Calculated properties

Crystal & Symmetry & Theory & E$_{form}$ [eV atom⁻¹] \\
\hline
SnGa$_{7}$Ba$_{2}$ & No. 115 & r2SCAN meta-GGA & -0.48 \\